First-principles data

hexagonal diamond Si (P63/mmc) was studied in PET-OMat-S (machine-learned potential), where its minimum optical phonon frequency ω_min at the Γ point (imaginary modes negative) equals 119.4 cm-1. Within DFT-PBEsol, TiW (Pm-3m) (-0.5% biaxial strain in the (001) plane) is found to have a minimum optical phonon frequency ω_min at the Γ point (imaginary modes negative) of 247.0 cm-1. Within PBE+D3(BJ), In₄As₃P (P-43m) (remark: doubtful) is found to have a minimum optical phonon frequency ω_min at the Γ point (imaginary modes negative) of 48.28 cm-1. Li₃Ga (Fm-3m) was studied in PBE+D3, where its minimum optical phonon frequency ω_min at the Γ point (imaginary modes negative) equals 210.2 cm-1.